| Crystal | Space group | Case | experiment | Theory | Remark | E_vac − E_F [eV] |
|---|---|---|---|---|---|---|
| LiYbCu2P2 | P-3m1 | (10-10) surface, 10.2 Å film | - | r2SCAN | doubtful | 4.96 |
| MnS2 (manganese disulfide) | R-3m | two-dimensional crystal, 2 layers thick | - | rMS-RPBEl | - | 5.46 |
| Pd5Te | C2/m | (110) slab, 9.2-Å-thick slab | - | r2SCAN+rVV10 | - | 4.94 |
| BiIn5Mg2 | Pbam | (100) slab, 13.6-Å-thick slab | - | PBEsol | doubtful: the cells may differ in a second way, such as a distortion that only some of them made, so their differences needn't come from the stated change | 3.91 |
| δ-chromium | - | (001) slab, 12.9-Å-thick slab | Cr (bcc, Im-3m): work function 4.6 eV | LDA | - | 5.08 |
| PtNb2 | I4/mcm | (101) slab, 6.0-Å-thick slab | - | PBEsol | - | 4.41 |
| δ-platinum dibismuthide | - | (110) slab, 8.6-Å-thick slab | - | vdW-DF-cx | - | 4.14 |
| RuLaAsO | P4/nmm | (100) slab, 6.1-Å-thick slab | - | r2SCAN | - | 3.62 |